low quartz SiO$_{2}$(10$\bar{1}$0) with 7.6 vicinal silanols per square nanometre, etch step (*O)3SiF + HF(g) + NH3(g) → (*O)2SiF2 + *OH + NH3(g) (HF breaking the Si-O back bond, with NH3 as the proton's relay), cell area 1.31 nm²
functional: HSE06-D3(BJ)//r2SCAN+rVV10 with a CCSD(T) cluster correction
remark: not checked against measurements; a better way to the gas may need less; the reference surface relaxed to a lower form
desorption energy of the gas-phase product: 0.30 eV